Formula & Case & Theory & Remark & Surface-normal component of the infrared intensity per cell [km/mol] \\
\hline
Mo(110), with half a layer of O in threefold hollows (2×1) & band of the skeletal bend at N bonded to two C and two Mo (mixed with the symmetric Mo-N stretch of N bonded to two C and two Mo; rock of CH3 bonded to N; the higher in wavenumber of 2 such; one mode per cell) at the reacting site after the step SiMe3(NMe2) → SiMe3* + NMe2*, 1.1 nm² cell & r2SCAN+rVV10 & not checked against measurements; the product may have lower forms & 0.2 \\